hexagonal La3CoSiS7 (P63) | HSE06 hybrid DFT | theoretical least direct gap: 1.60 eV
monoclinic CsCaVS4 (P21/m) | HSE06 hybrid DFT | theoretical least direct gap: 2.48 eV | theoretical band gap with spin-orbit coupling: 2.37 eV
RbLiMgBr4 (P21/m) | HSE06 hybrid DFT | theoretical least direct gap: 5.15 eV | theoretical band gap with spin-orbit coupling: 5.08 eV
rhombohedral CsLiB2Cl8 (R-3) | HSE06 hybrid DFT | theoretical least direct gap: 7.74 eV | theoretical band gap with spin-orbit coupling: 7.67 eV
monoclinic LaAgGe2S6 (C2/c) | HSE06 hybrid DFT | theoretical least direct gap: 2.66 eV | theoretical band gap with spin-orbit coupling: 2.51 eV
orthorhombic RbIn2Sn2Br7 (Imm2) | r2SCAN+rVV10 | theoretical least direct gap: 1.63 eV | theoretical band gap with spin-orbit coupling: 1.46 eV
monoclinic Fe2Ge3O8 (C2/m) | HSE06 hybrid DFT | theoretical least direct gap: 2.49 eV
hexagonal Na6MoAs4 (P63mc) | HSE06 hybrid DFT | theoretical least direct gap: 1.36 eV | theoretical band gap with spin-orbit coupling: 1.29 eV
monoclinic TaNb3Se8 (Pm) | HSE06 hybrid DFT | theoretical least direct gap: 0.68 eV
Cs2Cu3VF12 (C2/m) | r2SCAN+U | theoretical least direct gap: 1.16 eV
monoclinic C14H12O6S3 (C2/c) | HSE06 hybrid DFT | theoretical least direct gap: 2.47 eV | theoretical band gap with spin-orbit coupling: 2.47 eV
CsLaPo2 (R-3m) | r2SCAN+rVV10 | theoretical least direct gap: 2.16 eV | theoretical band gap with spin-orbit coupling: 0.99 eV
orthorhombic CsEuZnO3 (Cmcm) | HSE06 hybrid DFT | theoretical least direct gap: 3.44 eV
rhombohedral TbOF | HSE06 hybrid DFT (remark: 4f levels left out) | theoretical least direct gap: 6.56 eV
Ba2LaSbO6 (C2/m) | r2SCAN meta-GGA | theoretical least direct gap: 4.82 eV | theoretical band gap with spin-orbit coupling: 4.80 eV
orthorhombic Li5GaO4 (pentalithium gallate) (Pmmn) | HSE06 hybrid DFT | theoretical least direct gap: 5.77 eV | theoretical band gap with spin-orbit coupling: 5.77 eV
CoPa2S6 (P21/c) | HSE06 hybrid DFT | theoretical least direct gap: 1.22 eV | theoretical band gap with spin-orbit coupling: 1.02 eV
monoclinic InSnS2Br (P21/m) | HSE06 hybrid DFT | theoretical least direct gap: 2.03 eV | theoretical band gap with spin-orbit coupling: 1.95 eV | theoretical least direct gap with spin-orbit coupling: 2.02 eV
monoclinic C2H5N4O3PZn (P21/c) | r2SCAN+rVV10 | theoretical least direct gap: 5.14 eV
triclinic LiPuO2(PO4) (P-1) | r2SCAN+U | theoretical least direct gap: 1.91 eV | theoretical band gap with spin-orbit coupling: 1.85 eV
tetragonal Na2CdSnS4 (I-4) | GW (G₀W₀@r2SCAN) | theoretical least direct gap: 3.60 eV | quasiparticle weight at valence top: 0.76 | quasiparticle weight at conduction bottom: 0.81 | theoretical band gap with spin-orbit coupling: 3.59 eV | theoretical least direct gap with spin-orbit coupling: 3.59 eV
rhombohedral Ag2ZrBr6 (R-3) | HSE06 hybrid DFT | theoretical least direct gap: 3.03 eV | theoretical band gap with spin-orbit coupling: 2.92 eV
6H-perovskite Ba3MgSb2O9 | GW (G₀W₀@r2SCAN) | theoretical least direct gap: 5.57 eV | quasiparticle weight at valence top: 0.78 | quasiparticle weight at conduction bottom: 0.84 | theoretical band gap with spin-orbit coupling: 5.57 eV | theoretical least direct gap with spin-orbit coupling: 5.57 eV
monoclinic Ni3SnS4 (C2) | HSE06 hybrid DFT | theoretical least direct gap: 1.23 eV